the gas-phase dissociation Si(allyl)Cl3⁻ → SiCl3⁻ + allyl / ωB97M-V//ωB97X-D3(BJ) (remark: not checked against measurements) / ΔE_diss(0 K): 0.69 eV
gas-phase ion-pair formation e⁻ + SiEt2Cl2 → SiEtCl2⁻ + C2H5⁺ + e⁻ / PBE0-D3(BJ)//ωB97X-D3(BJ) (remark: not checked against measurements) / thermochemical threshold at 0 K: 9.75 eV
bare W(110), reaction Hf(MeCp)2Me(OMe) → Hf(MeCp)2(OMe)* + Me* (Hf(MeCp)2Me(OMe) = methoxo(methyl)bis(methylcyclopentadienyl)hafnium) at a full inhibitor layer of (dimethylamino)trimethylsilane (bound by SiMe3(NMe2) → SiC5H14N* + ½ H2; 2.0 per nm²), 1.48 nm² cell, gas at 10 Pa / transition-state theory on optB88-vdW//r2SCAN+rVV10 (remark: not checked against measurements; a product has no bond to the surface, and might desorb; an unconfirmed saddle; the inhibitors move aside, over an unknown barrier; with estimated vibrations) / log10 of the site-normalised net rate (s⁻¹) at 150 °C, parallel reactions not considered: -16.3 / log10 of the site-normalised net rate (s⁻¹) at 250 °C, parallel reactions not considered: -14.5 / log10 of the site-normalised net rate (s⁻¹) at 350 °C, parallel reactions not considered: -14.7
the aqueous conversion of [MoCl(OH)3(H2O)2] (distorted octahedral, triplet) to [MoOCl(OH)(H2O)3] (octahedral, singlet), balanced by liquid water / PBE0-D3(BJ)/SMD//B3LYP-D4 with no outer waters (remark: not checked against measurements) / standard Gibbs free energy change at 25 °C: 38.0 kJ/mol
gaseous Rh(O2CH)2, name: bis(formato)rhodium / ωB97X-D3(BJ) / Hirshfeld charge of the rhodium atom: 0.57 e / Hirshfeld charge on each formato ligand: -0.29 e / Hirshfeld Nα − Nβ for the Rh atom: 0.97 / Hirshfeld spin population on each formato ligand: 0.02
polar orthorhombic (Pca21) ZrO2 with Gd on 6.25% of the cation sites and compensating vacancies on 1.56% of the O sites, (001) film at +2% biaxial strain, one quasi-random Zr30Gd2O63 cell / HSE06 on r2SCAN+rVV10 geometries (remark: not checked against measurements; 4f levels left out) / calculated Eg (counting any defect levels): 4.97 eV
gaseous Rh(acac)⁻, doublet, anion of: (acetylacetonato)rhodium / ωB97X-D3(BJ) (remark: a ground state's spin is unsure) / Hirshfeld charge of the rhodium atom: -0.35 e / sum of Hirshfeld atomic charges over the acetylacetonate ligand: -0.65 e / Hirshfeld Nα − Nβ for the Rh atom: 0.96 / Hirshfeld spin population on the acetylacetonato ligand: 0.04
amorphous TiO2 with 4.1 OH/nm², reaction C3H9Si* + H2 → C3H10Si + H* at a full inhibitor layer of (dimethylamino)trimethylsilane (bound by SiMe3(NMe2) + H* → SiC3H9* + C2H7N; 3.4 per nm²), 1.46 nm² cell, gas at 10 Pa / transition-state theory on rev-vdW-DF2//r2SCAN+rVV10 (remark: r2SCAN+rVV10 missed its lab check on layers' densities and losses; one patch of a glass that a learned potential made; with estimated vibrations) / common logarithm of the forward reaction rate coefficient (per second, from the adsorbed state) at 250 °C: -10.0
Rh (space group Fm-3m, #225), vacancy-assisted hafnium migration, on Rh's site, paired with a vacancy of Rh / r²SCAN / Bader charge on Hf in the most stable configuration: 1.78 e / Hf magnetic moment in the lowest-energy configuration: 0.0 μ_B / ΔV_rel (ground state): 0.6 Å3 / minimum Hf-Rh distance in the ground state: 2.66 Å
amorphous form of In2O3, In atom (bonded to 4 O; 3.84 Å from the defect) at an O vacancy (charge 0; the missing O was bonded to 3 In; nearest metals In at 1.7 Å, In at 2.0 Å, In at 2.6 Å, In at 3.8 Å and In at 3.8 Å) / r²SCAN (remark: such values missed their lab check, which had only other elements; a learned potential made the glass; it may ionize in a larger cell) / ¹¹⁵In NQCC (C_Q): -183 MHz / EFG asymmetry parameter η: 0.18
amorphous In-Ga-Zn oxide (In:Ga:Zn = 2:1:1), O atom (bonded to 1 Ga and 2 Zn; 2.37 Å from the defect) at interstitial H (charge -1; as H on metal; nearest metals In at 1.7 Å, Zn at 2.3 Å, Ga at 3.0 Å, In at 3.4 Å and In at 3.4 Å) / r²SCAN (remark: not checked against measurements; a learned potential made the glass; usually not the lowest form at this charge; without the cell's charged background, about 0.2 eV higher per unit of positive charge; with the core hole its sign may differ) / O 1s binding energy shift without final-state effects, relative to the O average in the defect-free film: 0.01 eV / defect-induced initial-state shift in the O 1s binding energy of the same atom: -0.17 eV
amorphous InGaZnO4 network, reaction Zn-O + H2O → Zn-OH + H-O of one molecule with one Zn-O bond, at one 2.05 Å bond picked for a low transition state, with the attacked Zn bonded to 4 O, and the leaving O to 2 Ga and 2 Zn at angles of 99°, 113° and 126° to the bond / PBE0-D3(BJ) on r2SCAN+rVV10 geometries (remark: a learned potential made the glass) / calculated E_LUMO − E_HOMO at Γ for the starting cell without the molecule: 3.34 eV / calculated reactant-state energy gap of the cell at the Gamma point (molecule alongside): 3.44 eV / calculated Eg (Γ point, TS): 3.31 eV / calculated Eg (supercell, Γ, product state): 3.40 eV
B1 MgO, chlorine interstitial (Cl_i) / DD-RSH-CAM / r_min(Cl–Mg), charge state q = -1: 2.18 Å
CH3C(CH2)NC* → CH3C(CH)NC* + H* on Ni/Si-terminated NiSi(111) / rev-vdW-DF2 (remark: not checked against measurements; the surface itself rearranges) / reaction energy E_rxn, non-interacting separate adsorbates: 0.13 eV
gaseous CH3CCl3, name: 1,1,1-trichloroethane / CCSD(T)//ωB97X-D3(BJ) (remark: not checked against measurements) / adiabatic ionization energy (AIE) with the cation as a loose complex of fragments: 10.66 eV / EA_ad (anion is a loosely bound fragment complex): 0.81 eV / vertical detachment energy (VDE) of the anion as a loosely bound fragment complex: 3.95 eV
hydroxylated α-cristobalite SiO2(101) (single silanols, 4.9 OH/nm²), band of the antisymmetric Mo-Cl stretch of Cl bonded to Mo (one mode per cell) at the reacting site after the step O-MoCl4* + H2O → O-MoCl3(OH)* + HCl (earlier: MoCl5 binds at O-H and loses Cl as HCl), 1.6 nm² cell / rev-vdW-DF2 (remark: such values missed their lab check in r2SCAN+rVV10; the product may have lower forms; less sure, as it couples to atoms that were held) / vibrational frequency in the harmonic approximation: 378 1/cm
Al interstitial in a-W36Si14N50, relaxed from the largest voids, mean over sites / PBEsol on r2SCAN geometries (remark: not checked against measurements; a learned potential made the glass; the glass settled further at some sites) / solution energy relative to bulk Al: -1.15 eV
freestanding (112)-oriented tetragonal ZrO2 (P42/nmc) thin film with a thickness of 8 cation layers, indexed on a 3.6 × 3.6 × 5.2 Å cell, with 1 × (O replaced by NH) on each face per 37 Å² cell / r2SCAN+rVV10 (remark: not checked against measurements; it may have no barrier to the lower form; only metastable) / layer-averaged cation Bader charge (cation layer 1 from the surface, mean of top and bottom): 2.58 e / layer-averaged cation Bader charge (cation layer 2 from the surface, mean of top and bottom): 2.66 e / layer-averaged cation Bader charge (cation layer 3 from the surface, mean of top and bottom): 2.69 e / layer-averaged cation Bader charge (cation layer 4 from the surface, mean of top and bottom): 2.69 e
polar dissociation of an isolated CHClI molecule to CHCl⁺ and I⁻ by electron impact / r2SCAN-D4//ωB97X-D3(BJ) (remark: not checked against measurements) / thermochemical threshold at 0 K: 8.60 eV
gaseous Zr(NCO)(OMe)3, name: (isocyanato)trimethoxozirconium / binary-encounter-Bethe (BEB) theory on Hartree-Fock orbitals with an ωB97M-V threshold (remark: not checked against measurements; Hartree-Fock's electronic state may differ from DFT's) / k_ion (Maxwellian electrons, kBT = 2 eV): 2.9e-16 m³/s / k_ion (Maxwellian electrons, kBT = 3 eV): 2.7e-15 m³/s / k_ion (Maxwellian electrons, kBT = 5 eV): 2e-14 m³/s / k_ion (Maxwellian electrons, kBT = 10 eV): 1.2e-13 m³/s
diamond cubic Si, substitutional tin impurity complexed with the hydrogen interstitial (Sn_Si–H_i), net spin 1 μB at charge 0 and 0 μB at charge -1 / DD-r2SCAN (remark: one charge is never the lowest (negative U); such barriers missed their lab check, and real ones can be far lower) / classical electron-capture energy barrier from the crossing of the configuration-coordinate curves, initial charge 0: 0.61 eV / ΔEb for e⁻ capture (Marcus), initial charge state 0: 0.52 eV / Eb (Marcus), hole capture, q = -1: 0.57 eV
NaCu4S4 (space group P-3m1, #164), r2SCAN structure / HSE06 + Boltzmann transport with a constant mean free path (remark: the same calculation in r2SCAN missed its lab check; so anisotropic that a polycrystal's value can lie far from the mean; numerically unsure, as it hardly conducts in one direction) / apparent carrier conc. n_Hall at 295 K (from magnitude of avg. RH): 0.714 ×10²² cm⁻³
yttrium-doped wurtzite GaN (4.17% of cation sites), stress-free, one quasi-random Ga46Y2N48 cell / r2SCAN+rVV10 (remark: not checked against measurements) / static dielectric constant perpendicular to c at fixed strain: 9.84 / κ33 (static, fixed strain): 10.96
amorphous InGaZnO_x (In/Ga/Zn molar ratio 1/2/1), O atom (of a hydroxyl; neighbours Ga at 1.85 Å (which has 4 O), In at 2.11 Å (6 O); H at 1.003 Å; 1.0 Å from the defect) at interstitial H (charge +1; as a hydroxyl; nearest metals Ga at 2.5 Å, Ga at 2.5 Å, In at 2.6 Å, Ga at 2.9 Å and Ga at 3.3 Å) / r2SCAN with half a core hole (remark: such values missed their lab check; a learned potential made the glass) / O K-edge XAS onset shift vs. the same atom in the defect-free structure: 2.33 eV / shift in the center of gravity of the O K-edge absorption relative to the same atom without the defect: 2.13 eV
amorphous InGaZnO_x (In/Ga/Zn molar ratio 3/1/1), O atom (bonded to 4 In; 3.22 Å from the defect) at an O vacancy (charge 0; the missing O was bonded to 1 In and 3 Zn; nearest metals In at 1.2 Å, Zn at 2.0 Å, Zn at 2.4 Å, Zn at 2.8 Å and Zn at 3.3 Å) / LAK on r2SCAN geometries (remark: such values missed their lab check; a learned potential made the glass) / C_Q (e²qQ/h) of ¹⁷O: -1.51 MHz
Al (space group Fm-3m, #225), Te solute atom at an Al lattice site, coherent TB on (111), / r2SCAN (VASP) (remark: this method missed its lab check) / change in fault energy per 1% of sites, estimated for a dilute random solid solution: -5.7 mJ/m²
Ru(0001) (clean surface), C atom (bonded to N and 2 C, and to Ru of the surface; C-N 1.38 Å, C-C 1.42 to 1.46 Å, C-surface Ru 2.19 Å) of intact adsorbed benzotriazole, coverage 0.99 per nm² / r2SCAN on r2SCAN+rVV10 geometries / net Bader charge of the carbon atom in the ground state: 0.32 e / Bader charge of C with the core hole (hole charge included): -0.82 e / increase in the adsorbate's Bader electron population with the core hole (an overestimate of the charge transfer): 0.91
Mo(110), with half a layer of O in threefold hollows (2×1), C atom (in C6H15O3Si; bonded to 3 H and C; one of 3 alike) of reacted Si(OEt)4 (split into C6H15O3Si (on Mo and O) and C2H5O (on Mo)), coverage 0.89 per nm² / PBEsol ΔSCF on r2SCAN+rVV10 geometries (remark: not checked against measurements; other products may be lower; the hole is probably overscreened in this small cell; a charge-transfer final state, so the main line may lie higher) / core-level C 1s binding-energy shift (relative to C bonded to 3 H and C in gaseous Si(OEt)4, after adding the adsorbate-free surface's work function): 0.36 eV
CoCl2(10-14) surface, reaction Co* + Cl* + HCOOH(g) → Co(HCOO)* + HCl(g) at a top Co atom (originally bonded to 5 Cl), 1.49 nm² cell / RPBE//r2SCAN+rVV10 (remark: not checked against measurements) / reaction energy for uptake of the ligand: 0.54 eV
CsCu4Se3 (space group P4/mmm, #123), r2SCAN structure / r²SCAN / vF (Fermi-surface average): 3.00 ×10⁵ m/s
amorphous InGaZnO_x (In/Ga/Zn molar ratio 2/2/1), O atom (neighbours Ga at 1.86 Å (which has 4 O), Ga at 1.90 Å (5 O), In at 2.14 Å (6 O)), defect-free, quenched sample 6 / HSE06 ΔSCF on r2SCAN geometries (remark: not checked against measurements; a learned potential made the glass) / oxygen 1s core-level binding energy minus its mean value in the film without defects: 0.17 eV
gas-phase ligand exchange Cu(Me-amd) + SiH3N(CH3)2 → Cu(N(CH3)2) + SiH3N(C(CH3)(NCH3))(CH3), Me-amd: N,N'-dimethylacetamidinate / transition-state theory with Eckart tunneling on ωB97M-V//ωB97X-D3(BJ) (remark: not checked against measurements; in ωB97M-V at 300 °C it's limited by the products' separation, so only an upper bound; overstated, as the saddle lies below the reactants) / log10(k∞/cm³ molecule⁻¹ s⁻¹) at 100 °C: -20.2 / log10(k∞/cm³ molecule⁻¹ s⁻¹) at 200 °C: -18.0 / log10(k∞/cm³ molecule⁻¹ s⁻¹) at 300 °C: -16.5 / log10(k∞/cm³ molecule⁻¹ s⁻¹) at 400 °C: -15.5